| compound | space group | system | functional | result |
|---|---|---|---|---|
| CrIr3 | Pm-3m | +1.5% (110) biaxial strain, out-of-plane dimension fixed | LAK | density of states within about 0.2 eV of the Fermi energy 0.662 states/eV per atom; average Fermi velocity 5.851 10⁵ m/s; spin polarization near the Fermi level 42.72 %; max. atomic spin moment ms 2.737 μ_B |
| ScZn2 | P6/mmm | - | OFR2 | density of states within about 0.2 eV of the Fermi energy 0.631 states/eV per atom; average Fermi velocity 5.036 10⁵ m/s |
| MnFePt | Imm2 | fixed MnFeNi cell | r²SCAN | density of states within about 0.2 eV of the Fermi energy 0.872 states/eV per atom; average Fermi velocity 3.225 10⁵ m/s; spin polarization near the Fermi level 0.67 %; max. atomic spin moment ms 3.131 μ_B |
| Nb4InGeN2 | P-6m2 | - | LDA | density of states within about 0.2 eV of the Fermi energy 0.476 states/eV per atom |
| Pb5C2Ge2Sn | R3m | - | optB88-vdW | density of states within about 0.2 eV of the Fermi energy 0.472 states/eV per atom |
| BaCaAu2Ag2 | P-3m1 | - | r2SCAN+SOC | density of states within about 0.2 eV of the Fermi energy 0.339 states/eV per atom |
| GdTeSe2O | P4/nmm | - | PBEsol+U | density of states within about 0.2 eV of the Fermi energy 0.139 states/eV per atom; spin polarization near the Fermi level 0.16 %; max. atomic spin moment ms 6.854 μ_B |
| NbRhCu4 | F-43m | - | GGA-PBEsol | density of states within about 0.2 eV of the Fermi energy 0.331 states/eV per atom |